First-principles data

Within r2SCAN, AlN (wurtzite), Mg content 4.17% and Zr content 4.17% of cation sites (stress-free, single Al44Mg2Zr2N48 special quasirandom structure, lowest-barrier path found without constraints for polarization reversal in 48 formula units) (remark: not checked against measurements) is found to have a switching barrier of 82.2 meV per formula unit.
polar orthorhombic (Pca21) ZrO2 with Ge on 6.25% of the cation sites ((001) film at +1% biaxial strain, one quasi-random Zr30Ge2O64 cell, uniform polarization reversal with oxygen crossing the cation planes, through Pbcm) was studied in r2SCAN (remark: not checked against measurements), where its switching barrier equals 191.5 meV per formula unit, its energy of the reversed state relative to the start, with the dopants left in place equals 0.2 meV per formula unit and its spontaneous polarization (half the charge switched along c) equals 81.3 μC/cm².
polar o-Hf0.5Zr0.5O2 with 6.25% of the cations replaced by Sc and 1.56% of the O sites left vacant as compensation (uniform cation-plane-crossing switching path through Pbcm (oxygen crosses), (001) film, ε_biax = +3%, one quasirandom Hf15Zr15Sc2O63 cell) was studied in PBEsol (remark: not checked against measurements), where its switching barrier equals 156.6 meV per formula unit, its energy of the reversed state relative to the start, with the dopants left in place equals 2.9 meV per formula unit and its spontaneous polarization (half the charge switched along c) equals 71.3 μC/cm².
Within HSE06 on r2SCAN+rVV10 geometries, polar orthorhombic (Pca21) ZrO2 with Gd on 6.25% of the cation sites and Nb on 6.25% of the cation sites (stress-free, one quasi-random Zr28Gd2Nb2O64 cell, lowest unconstrained path found for polarization reversal in 32 formula units) (remark: not checked against measurements) is found to have a switching barrier of 22.6 meV per formula unit.
polar orthorhombic ZrO2 (space group Pca2_1) with 6.25% of the cations replaced by Y and 6.25% by Ta ((001)-oriented film at +2% biaxial strain, single Zr28Y2Ta2O64 special quasirandom structure, lowest unconstrained polarization-switching path found for 32 formula units) was studied in r2SCAN (remark: not checked against measurements; the path passes a structure below both polar states; its saddle is one of uniform reversal), where its switching barrier equals 3.6 meV per formula unit.
Within HSE06 on r2SCAN+rVV10 geometries, polar o-ZrO2 with 6.25% of the cations replaced by Y and 1.56% of the O sites left vacant as compensation ((111)-oriented film at -3% biaxial strain, single Zr30Y2O63 special quasirandom structure, lowest unconstrained polarization-switching path found for 32 formula units) (remark: not checked against measurements; the path passes a structure below both polar states) is found to have a switching barrier of 13.5 meV per formula unit.
Within PBEsol, Hf0.5Zr0.5O2 (polar orthorhombic, Pca2_1) with Ca on 3.12% of cation sites and O-site vacancies of which 1.56% of O sites are compensating and 1.56% uncompensated (σ = 0, Zr16Hf15CaO62 SQS (one configuration), homogeneous P reversal through Pbcm, O anions traversing the metal planes) (remark: not checked against measurements) is found to have a switching barrier of 149.2 meV per formula unit, an energy of the reversed state relative to the start, with the dopants left in place of 8.2 meV per formula unit and a spontaneous polarization (half the charge switched along c) of 66.3 μC/cm².
wurtzite Ga0.75Sc0.25N with La on 16.7% of the cation sites (stress-free, one quasi-random Ga28Sc12La8N48 cell, lowest unconstrained path found for polarization reversal in 48 formula units) was studied in r2SCAN+rVV10 (remark: not checked against measurements), where its switching barrier equals 37.1 meV per formula unit.
Within PBEsol, In-doped wurtzite AlN with In on 8.33% of cation sites ((0001)-oriented film at -3% epitaxial strain, biaxial, one Al44In4N48 special quasirandom structure, uniform switching through the hexagonal layered (h-BN-type) phase) (remark: not checked against measurements) is found to have a switching barrier of 694.7 meV per formula unit, an energy of the reversed state relative to the start, with the dopants left in place of 0.0 meV per formula unit and a spontaneous polarization (half the charge switched along c) of 146.6 μC/cm².
ZrO2 (polar orthorhombic, Pca2_1) co-doped with La on 3.12% and Ga on 3.12% of cation sites, with charge-compensating vacancies on 1.56% of the O sublattice (stress-free, single Zr30LaGaO63 special quasirandom structure, lowest-barrier path found without constraints for polarization reversal in 32 formula units) was studied in LDA (remark: not checked against measurements), where its switching barrier equals 22.7 meV per formula unit.
HfO2 (polar orthorhombic, Pca2_1) with Al on 6.25% of cation sites and O-site vacancies of which 1.56% of O sites are compensating and 1.56% uncompensated (stress-free cell, one SQS of composition Hf30Al2O62, uniform +P to -P reversal, polar ↔ spacer layers) was studied in PBEsol (remark: not checked against measurements), where its switching barrier equals 70.2 meV per formula unit, its energy of the reversed state relative to the start, with the dopants left in place equals 42.5 meV per formula unit and its spontaneous polarization (half the charge switched along c) equals 46.8 μC/cm².
polar orthorhombic (Pca21) Hf0.5Zr0.5O2 with Lu on 3.12% of the cation sites and Ta on 3.12% of the cation sites (stress-free, one quasi-random Hf15Zr15LuTaO64 cell, uniform polarization reversal with the polar and spacer layers swapping roles) was studied in r2SCAN+rVV10 (remark: not checked against measurements; another path to the same state is lower), where its switching barrier equals 92.4 meV per formula unit.
Within PBEsol, polar orthorhombic (Pca21) Hf0.5Zr0.5O2 with Ge on 6.25% of the cation sites ((111) film at -2% biaxial strain, one quasi-random Hf15Zr15Ge2O64 cell, lowest unconstrained path found for polarization reversal in 32 formula units) (remark: not checked against measurements; the path passes a structure below both polar states) is found to have a switching barrier of 1.2 meV per formula unit.
polar orthorhombic HfO2 (space group 29) with a cation-site Ti fraction of 6.25% ((111) epitaxial film, biaxial strain of +2%, alloy modelled by one Hf30Ti2O64 SQS, spatially uniform switching where the spacer layers turn polar and the polar layers turn into spacers) was studied in r2SCAN (remark: not checked against measurements), where its switching barrier equals 21.6 meV per formula unit, its energy of the reversed state relative to the start, with the dopants left in place equals 0.0 meV per formula unit and its spontaneous polarization (half the charge switched along c) equals 41.8 μC/cm².
Within r2SCAN, polar o-phase HfO2 with Zr on 75% of cation sites, the dopants occupying neighbouring cation planes one after another, perpendicular to the Pca2_1 c axis (stress-free Zr24Hf8O64 supercell, uniform polarization switching through the Pbcm phase, oxygen passing through the cation planes) (remark: not checked against measurements) is found to have a switching barrier of 152.4 meV per formula unit, an energy of the reversed state relative to the start, with the dopants left in place of 0.0 meV per formula unit and a spontaneous polarization (half the charge switched along c) of 68.2 μC/cm².
polar orthorhombic (Pca21) HfO2 with Al on 6.25% of the cation sites and compensating vacancies on 1.56% of the O sites ((111) film at +1% biaxial strain, one quasi-random Hf30Al2O63 cell, uniform polarization reversal with oxygen crossing the cation planes, through Pbcm) was studied in r2SCAN (remark: not checked against measurements), where its switching barrier equals 181.4 meV per formula unit, its energy of the reversed state relative to the start, with the dopants left in place equals 16.8 meV per formula unit and its spontaneous polarization (half the charge switched along c) equals 75.9 μC/cm².
Within r2SCAN+rVV10, wurtzite GaN with Zn on 16.7% of the cation sites and Ti on 16.7% of the cation sites (stress-free, one quasi-random Ga32Zn8Ti8N48 cell, uniform polarization reversal through the layered hexagonal structure) (remark: not checked against measurements) is found to have a switching barrier of 305.4 meV per formula unit, an energy of the reversed state relative to the start, with the dopants left in place of -0.3 meV per formula unit and a spontaneous polarization (half the charge switched along c) of 130.1 μC/cm².
Within HSE06 on r2SCAN+rVV10 geometries, polar o-HfO2 with 6.25% of the cations replaced by Mn and 3.12% of the O sites left vacant as compensation (σ = 0, Hf30Mn2O62 SQS (one configuration), homogeneous P reversal through Pbcm, O anions traversing the metal planes) (remark: not checked against measurements) is found to have a switching barrier of 177.1 meV per formula unit.
Within HSE06 on r2SCAN+rVV10 geometries, wurtzite Al0.67Sc0.33N with Ga on 8.33% of the cation sites ((0001) film at -1% biaxial strain, one quasi-random Al28Sc16Ga4N48 cell, uniform polarization reversal through the layered hexagonal structure) (remark: not checked against measurements) is found to have a switching barrier of 313.8 meV per formula unit.
Within PBEsol, GaN (wurtzite), Li content 4.17% and Zr content 8.33% of cation sites (stress-free, single Ga42Zr4Li2N48 special quasirandom structure, lowest-barrier path found without constraints for polarization reversal in 48 formula units) (remark: not checked against measurements) is found to have a switching barrier of 88.6 meV per formula unit.
V,N-codoped polar orthorhombic HfO2 (Pca2₁) with V on 12.5% of cation sites and N on 6.25% of anion sites (stress-free, single Hf28V4O60N4 special quasirandom structure, lowest-barrier path found without constraints for polarization reversal in 32 formula units) was studied in PBEsol (remark: not checked against measurements), where its switching barrier equals 54.2 meV per formula unit.
polar orthorhombic (Pca21) ZrO2 with Ce on 9.38% of the cation sites (stress-free, one quasi-random Zr29Ce3O64 cell, uniform polarization reversal through the tetragonal structure) was studied in HSE06 on r2SCAN+rVV10 geometries (remark: not checked against measurements), where its switching barrier equals 26.8 meV per formula unit.
Within PBEsol, polar orthorhombic Hf0.5Zr0.5O2 (space group 29) with a cation-site Si fraction of 6.25% (uniform cation-plane-crossing switching path through Pbcm (oxygen crosses), (001) film, ε_biax = -3%, one quasirandom Hf15Zr15Si2O64 cell) (remark: not checked against measurements) is found to have a switching barrier of 131.4 meV per formula unit, an energy of the reversed state relative to the start, with the dopants left in place of 10.4 meV per formula unit and a spontaneous polarization (half the charge switched along c) of 73.0 μC/cm².
Within LDA, polar orthorhombic Hf0.5Zr0.5O2 (space group 29) with a cation-site Ti fraction of 6.25% (uniform cation-plane-crossing switching path through Pbcm (oxygen crosses), (001) film, ε_biax = -3%, one quasirandom Hf15Zr15Ti2O64 cell) (remark: not checked against measurements) is found to have a switching barrier of 95.1 meV per formula unit, an energy of the reversed state relative to the start, with the dopants left in place of 0.3 meV per formula unit and a spontaneous polarization (half the charge switched along c) of 65.6 μC/cm².
Sc-doped wurtzite GaN with Sc on 41.7% of cation sites ((0001)-oriented film at 0% epitaxial strain, biaxial, one Ga28Sc20N48 special quasirandom structure, uniform switching through the hexagonal layered (h-BN-type) phase) was studied in r2SCAN (remark: not checked against measurements), where its switching barrier equals 266.2 meV per formula unit and its energy of the reversed state relative to the start, with the dopants left in place equals -1.4 meV per formula unit.
AlN (wurtzite), Zn content 8.33% and Si content 8.33% of cation sites ((0001)-oriented film at +3% biaxial strain, single Al40Zn4Si4N48 special quasirandom structure, lowest unconstrained polarization-switching path found for 48 formula units) was studied in LDA (remark: not checked against measurements), where its switching barrier equals 76.6 meV per formula unit.
Within r2SCAN, In-doped wurtzite GaN with In on 33.3% of cation sites ((0001)-oriented film at 0% epitaxial strain, biaxial, one Ga32In16N48 special quasirandom structure, uniform switching through the hexagonal layered (h-BN-type) phase) (remark: not checked against measurements) is found to have a switching barrier of 509.3 meV per formula unit, an energy of the reversed state relative to the start, with the dopants left in place of 0.2 meV per formula unit and a spontaneous polarization (half the charge switched along c) of 123.3 μC/cm².
Within r2SCAN+rVV10, Sc-doped wurtzite AlN with Sc on 41.7% of cation sites ((0001)-oriented film at -1% epitaxial strain, biaxial, one Al28Sc20N48 special quasirandom structure, uniform switching through the hexagonal layered (h-BN-type) phase) (remark: not checked against measurements) is found to have a switching barrier of 235.6 meV per formula unit and an energy of the reversed state relative to the start, with the dopants left in place of -2.8 meV per formula unit.
La,F-codoped polar orthorhombic HfO2 (Pca2₁) with La on 6.25% of cation sites and F on 3.12% of anion sites (zero stress, single Hf30La2O62F2 SQS, homogeneous polarization switching via the tetragonal phase) was studied in PBEsol (remark: not checked against measurements; the tetragonal structure is distorted), where its switching barrier equals 63.4 meV per formula unit, its energy of the reversed state relative to the start, with the dopants left in place equals 12.7 meV per formula unit and its spontaneous polarization (half the charge switched along c) equals 48.7 μC/cm².
GaN (wurtzite), Mg content 16.7% and Zr content 16.7% of cation sites (stress-free, single Ga32Mg8Zr8N48 special quasirandom structure, lowest-barrier path found without constraints for polarization reversal in 48 formula units) was studied in HSE06 on r2SCAN+rVV10 geometries (remark: not checked against measurements), where its switching barrier equals 82.5 meV per formula unit.
wurtzite AlN with La on 16.7% of the cation sites, with the dopants confined to every second basal plane (stress-free, Al40La8N48 cell, uniform polarization reversal through the layered hexagonal structure) was studied in HSE06 on r2SCAN+rVV10 geometries (remark: not checked against measurements), where its switching barrier equals 298.8 meV per formula unit.
Hf0.5Zr0.5O2 (polar orthorhombic, Pca2_1) co-doped with Gd on 6.25% and Si on 3.12% of cation sites, with charge-compensating vacancies on 1.56% of the O sublattice (stress-free cell, one SQS of composition Zr15Hf14Gd2SiO63, uniform +P to -P reversal, polar ↔ spacer layers) was studied in r2SCAN (remark: not checked against measurements; includes an atom's hop to another site), where its switching barrier equals 30.4 meV per formula unit, its energy of the reversed state relative to the start, with the dopants left in place equals 21.8 meV per formula unit and its spontaneous polarization (half the charge switched along c) equals 40.7 μC/cm².